Calculated properties

crystal & symmetry & theory & result \\
\hline
monoclinic Zr$_{4}$Ta$_{2}$C$_{5}$ & No. 12 & r2SCAN, from the optical spectrum & ħω_p (Drude) 3.76 eV \\
rhombohedral YScS$_{2}$ & No. 166 & linear response in r2SCAN & electron-phonon coupling constant 0.78 \\
trigonal Ti$_{6}$CN & No. 163 & r2SCAN & width of the spectral range with hyperbolic behavior 0.00 eV; C* (CIE L*C*h) 5; CIELAB lightness 77; a* 1; b* value 5; lowest principal plasma energy 1.67 eV \\
rhombohedral Sb$_{2}$TeS$_{2}$ & No. 166 & phonons at Γ and the response to a field (r2SCAN+rVV10) & effective phonon energy for polar optical scattering 27 meV \\
orthorhombic Ba$_{2}$InPb & No. 38 & r2SCAN+rVV10 & atomic volume 41 Å³/atom \\
rhombohedral Pd$_{4}$Ag$_{3}$(10$\bar{1}$7) slab & No. 166 & r2SCAN & E$_{vac}$ − E$_{F}$ 4.9 eV \\
LaPdP & P63/mmc & r2SCAN & atomic volume 21 Å³/atom \\
RbCu4Se3 & P4/mmm & PBEsol & E$_{form}$ -0.4 eV per atom \\